Simulation summary

## WMo3S8 in Pmm2, +1.5% biaxial strain in the (010) plane
PBE+D3(BJ) results
E_strain: 6.457 meV/atom
half-trace of the in-plane stress tensor (compression negative): 4.088 GPa

## 15R-SZn, uniaxial strain ε = -1% along [1-100]
Stillinger-Weber (force field) results
E_strain: 0.401 meV/atom
uniaxial stress (tension positive): -0.660 GPa

## orthorhombic PtSi in Pnma, (001)-plane biaxial strain: -1%
PET-OMAD-S (machine-learned potential) results
E_strain: 2.655 meV/atom
half-trace of the in-plane stress tensor (compression negative): -2.883 GPa

## ReO3-type O3W, (110)-plane biaxial strain: -0.75%
rVV10 results
E_strain: 2.516 meV/atom
half-trace of the in-plane stress tensor (compression negative): -3.243 GPa

## hexagonal SeZn, (10-10)-plane biaxial strain: +2.4%
DFT-PBE results
E_strain: 8.374 meV/atom
half-trace of the in-plane stress tensor (compression negative): 2.401 GPa

## CdTe3Zn2 in P3m1, uniaxial strain ε = -1% along [1-100]
PET-MAD-S 1.6 (machine-learned potential) results
E_strain: 0.458 meV/atom
uniaxial stress (tension positive): -0.505 GPa

## Ba2ZrSnO6 in P4/mmm, +2.4% biaxial strain in the (001) plane
MACE-MPA-0 (machine-learned potential) results
E_strain: 14.30 meV/atom
half-trace of the in-plane stress tensor (compression negative): 6.008 GPa

## HfPt3Si4 in Pm, +2.4% uniaxial strain along [100], other dimensions held
DFT (r2SCAN) results
remark: doubtful
E_strain: 6.745 meV/atom

## CuAu-ordered AsGa2Sb in P-4m2, (100)-plane biaxial strain: +1.5%
DFT (r2SCAN) results
E_strain: 4.832 meV/atom
half-trace of the in-plane stress tensor (compression negative): 1.947 GPa

## hcp Cu in P63/mmc, +2% biaxial strain in the (0001) plane, other dimensions held
EAM (force field) results
E_strain: 9.293 meV/atom
half-trace of the in-plane stress tensor (compression negative): 6.092 GPa

## matlockite-type BaClF, uniaxial strain ε = -0.5% along [110]
PET-OMAD-S (machine-learned potential) results
E_strain: 0.099 meV/atom
uniaxial stress (tension positive): -0.267 GPa

## AsGa2P in Pmn21, (001)-plane biaxial strain: +2%
DFT (r2SCAN) results
E_strain: 7.021 meV/atom
half-trace of the in-plane stress tensor (compression negative): 2.556 GPa

## Li5O5Ta in C2/m, uniaxial strain ε = +0.75% along [100]
vdW-DF-cx results
E_strain: 0.258 meV/atom
uniaxial stress (tension positive): 1.090 GPa

## MoSeTe in P-3m1, -3.6% biaxial strain in the (0001) plane
PET-OMAD-S+D3(BJ) (machine-learned potential) results
E_strain: 33.48 meV/atom
half-trace of the in-plane stress tensor (compression negative): -7.655 GPa

## InGa2AlO6 in R3, -2.4% biaxial strain in the (0001) plane
SevenNet-0 (machine-learned potential) results
E_strain: 15.21 meV/atom
half-trace of the in-plane stress tensor (compression negative): -9.928 GPa

## BeCl2 in P-3m1, uniaxial strain ε = +1.6% along [1-100]
PBE+D3(BJ) results
E_strain: 1.097 meV/atom
uniaxial stress (tension positive): 1.223 GPa